non-crystalline InGaZnO4 formed by cooling at 3 kelvin per picosecond, O atom (bonded to 1 In, 1 Ga and 1 Zn; to 2 In and 1 Zn without the defect; 1.87 Å from the defect) at interstitial H (charge -1; as a hydroxyl; nearest metals Zn at 2.3 Å, Zn at 2.6 Å, Zn at 2.6 Å, In at 2.7 Å and Zn at 2.9 Å) by r²SCAN (remark: not checked against measurements; a learned potential made the glass; metals trap two of the electrons, and in HSE06 such forms are almost never as stable as charge +1; includes a lasting rearrangement of the glass; without the cell's charged background, about 0.2 eV higher per unit of positive charge; with the core hole its sign may differ) → initial-state O 1s binding-energy shift (relative to its element's mean in the defect-free film) -0.20 eV, initial-state O 1s binding-energy shift (relative to the same atom without the defect) 0.29 eV